First-principles data

Task: estimate the r²SCAN on r²SCAN+rVV10 geometries result for a surface Ru atom (bonded to 9 Ru, and to Si of the adsorbate; level with the adsorbate-free surface's top heavy atom; one of 3 alike) beside the adsorbed product of the step SiH2Cl* → SiH2* + Cl* (earlier: SiH2Cl2 dissociates at its bond to Cl) on bare Ru(0001) surface (θ = 0.99 nm⁻²) (remark: two H had left the Si atom beforehand, which the equation doesn't show; the product may have lower forms).
Answer: Bader charge of Ru (ground state) -0.25 e, Bader charge of Ru (with the core hole, counting its charge) -0.50 e and range of the initial-state Ru 3d5/2 shifts over the like atoms (highest less lowest) 0.08 eV